1. product complex of the gas-phase protolysis TaCp(CO)4 + HCl → TaCl(CO)4 + CpH, in the singlet electronic state: ωB97X-D3(BJ) Ta–C distance (bond broken in the reaction) 2.29 Å, bond order (Mayer) of the Ta–C bond broken on going from reactants to products 2.23, H–Cl distance (bond broken in the reaction) 4.65 Å, bond order (Mayer) of the H–Cl bond broken on going from reactants to products 0.00, Ta–Cl separation for the bond created by the reaction 2.47 Å, Mayer bond order of the new Ta–Cl bond made by the reaction 0.88